Calculated properties

V_As near the Al₂O₃/As-terminated GaAs(001) interface, 3.6 Å into the GaAs from interface 1, the upper As-terminated (001) face of GaAs against Al2O3, at a site bonded to 4 Ga by r²SCAN (remark: one site in one model; shallow levels aren't counted; includes a wider rearrangement of the stack; the defect moves or rebonds away from this site) -> stable charge with the Fermi level at the VBM of GaAs 1 e, stable charge with the Fermi level at the CBM of GaAs -3 e
an As vacancy near the interface of HfO2 on GaAs(110), 7.1 Å into the GaAs from interface 1, the upper (110) face of GaAs against HfO2, at a site bonded to 4 Ga by HSE06 (remark: one site in one model; shallow levels aren't counted; the defect moves or rebonds away from this site) -> stable charge with the Fermi level at the VBM of GaAs 1 e, stable charge with the Fermi level at the CBM of GaAs -3 e